At the r2SCAN+rVV10 with HSE06 band edges level, a substitutional rhenium impurity at the magnesium site in ordered Mg0.5Zn0.5Se (P-4m2) (ordered alloy) shows a ZPL energy for electron capture by the +2 charge state of 1.98 eV, a relaxation energy E_rel (electron capture, initial charge +2) of 0.24 eV, an average phonon energy for electron capture in charge state +2 of 27 meV, a S (Huang–Rhys, lower bound) for e⁻ capture at q = +2 of 9.0, a classical energy barrier to non-radiative electron capture by the defect in charge state +2 of 3.06 eV and a PL band width W(300 K) for electron capture by the +2 state of 0.28 eV.